First-principles data

According to r²SCAN, MgCdSi₂P₄ (I-4, #82) has a magnetization M of 0.00 Bohr magnetons per atom.

At the r²SCAN level, Gd3Co2Ge7 (Cmmm) shows a volume of 18.4 Å³/atom.

At the r²SCAN level, the (100) surface of antiperovskite Mn3ZnN (Pm-3m) (remark: on the MnZn side of (100), N next to Mn, H to Mn and Zn) shows a r2SCAN E_act for NH₃_ads dissociation of 1.45 eV, a dissociative adsorption barrier of gas-phase NH₃ (r2SCAN) of 0.55 eV and a r2SCAN transition-state energy for NH₃ dissociation of 0.553 eV.

At the BEEF-vdW, on RPBE's structures level, the (31-1) facet of Ti₄N₃ (C2/m, #12) (slab: large) shows an O adsorption energy (BEEF-vdW) of -2.778 eV.

At the r²SCAN level, the (041) facet of Mg₂MnPd₅ (Pbam, #55) shows a γ_surf of 1.39 J/m².

At the r²SCAN level, the (111) facet of pyrochlore Y₂Ru₂O₇ (remark: may be polar) shows a γ_surf of 1.30 J/m².

According to r²SCAN, Cu₆AuGe (P-6m2, #187) has a formation energy per atom of -0.01 eV per atom.

At the r2SCAN+rVV10 level, the (011) surface of Y5In2O2 (Imma) shows a γ_surf of 1.07 J/m².

At the r2SCAN+rVV10 level, the (102) facet of InGaBi₂ (P4/nmm, #129) shows a work function of 4.17 eV.

According to r²SCAN, Zr4N5 (C2/m) has a magnetization M of 0.00 Bohr magnetons per atom.

At the PBEsol level, CaTi2O5 (Pmmn) shows a ρ of 3.53 g/cc and a decomposition energy ΔE_d (compound minus competing phases) of 24 meV/atom.

According to r2SCAN+rVV10, AgCuCdSiTe₄ (I-4, #82) has a modulus of rigidity of 19 GPa and an E of 50 GPa.

According to r²SCAN, Ca₃Ni₂As₃ (Cmcm, #63) has a modulus of rigidity of 40 GPa and an E of 99 GPa.

At the r²SCAN level, Sr₇MgMn₄Fe₄O₂₄ (R3m, #160) shows a maximum local moment m_max of 3.18 μ_B, a saturation magnetic polarisation J_s of 0.58 T, a magnitude of the spin polarisation of the Fermi-level density of states of 100 % and a lowest energy among non-FM spin configurations, referenced to FM of -25 meV per magnetic atom.

According to r2SCAN+rVV10, LaBiO3 (R3c) has a volume of 16.6 Å³/atom.

According to r²SCAN, the (112) facet of Gd₂Ni₂Zn (Immm, #71) has a work function of 3.29 eV.

At the r²SCAN level, TaNb₃C₄ (Cmmm, #65) shows a volume of 11.2 Å³/atom.

According to r2SCAN+rVV10, Cu₃Ga₃Te₄Se₂ (C2, #5) has a theoretical smallest direct gap of 0.65 eV.

According to r²SCAN, Ba2Ti2O5 (P4/mmm) has a maximum local moment m_max of 0.32 μ_B, a saturation magnetic polarisation J_s of 0.00 T, a magnitude of the spin polarisation of the Fermi-level density of states of 0.00 % and a lowest energy among non-FM spin configurations, referenced to FM of -14 meV per magnetic atom.

At the r²SCAN level, Zn₂Co₃O₈ (C2/m, #12) shows a ρ of 5.72 g/cc, a decomposition energy ΔE_d (compound minus competing phases) of 83 meV/atom, an E_coh of 4.32 eV per atom and an electronic density of states at the Fermi level N(E_F) of 0.19 per eV per atom.

According to r2SCAN+rVV10, Ag₈Cd₄PdGe₃Te₁₂Se₄ (Cm, #8) has a ρ of 6.06 g/cc, a decomposition energy ΔE_d (compound minus competing phases) of 86 meV/atom, an E_coh of 2.91 eV per atom and an electronic density of states at the Fermi level N(E_F) of 0.21 per eV per atom.

At the r2SCAN+rVV10 level, interstitial Ag in Ba7B4S13 (C2/c) (remark: may include the filling of a band) shows a single-atom silver binding energy in the host of -1.73 eV.

According to RPBE, the (001) facet of Ba₂AlGe₂ (C2/m, #12) has an E_ads(N) from RPBE of 0.19 eV.

According to r²SCAN, the (103) facet of Lu₂NiAg (P4/mmm, #123) (no spin) has a work function of 3.32 eV.